| Compound | Space group | Case | Method | Result | experimental value |
|---|---|---|---|---|---|
| tetragonal CuAlGeTe4 | I-4, no. 82 | - | DFT-r2SCAN | max. principal κL (300 K, BTE, r2SCAN) 5.32 W/(m K) | - |
| In5Te6 | C2/m | - | G₀W₀@r²SCAN | reduction in band dispersion at EF by G₀W₀ corrections to r²SCAN -1 %; occupied bandwidth from G₀W₀ on top of r²SCAN 7.14 eV; Fermi-level renormalisation factor Z from single-shot GW on r²SCAN 0.722 | - |
| Na2MgSnTe4 | I-42m | (110) surface | r²SCAN+rVV10 | surface energy γ 0.3 J m⁻² | - |
| rhombohedral Sc3Ti5N8 | R-3m, no. 166 | - | DFT-PBEsol | shear modulus 193 GPa; E-modulus 467 GPa | - |
| LuO(OH) | P21/m | - | DFT-HSE06 | static dielectric constant 18 | - |
| γ-Ca2SiO4 | Pnma, no. 62 | - | r²SCAN, quasi-harmonic to first order | r²SCAN orientation-averaged coefficient of linear thermal expansion at 300 K 7.9 ppm/°C; r²SCAN mean coefficient of linear thermal expansion (CLTE) between 300 and 1000 K 9.4 ppm/°C; r2SCAN Grüneisen parameter γ at 300 K 1.04; r2SCAN thermal pressure coefficient at 300 K 2.25 MPa/K | Ca2SiO4 (β, P21/c): linear thermal expansion coefficient 14.4 10⁻⁶/K (298 to 1273 K) |
| trigonal Mg3SeS2 | P-3m1, no. 164 | - | DFT-HSE06 | calculated minimum direct energy gap 3.90 eV | - |
| orthorhombic KNd(CO3)2 | Pmn21, no. 31 | (010) slab | DFT-r2SCAN | surface energy γ 1.2 J m⁻² | - |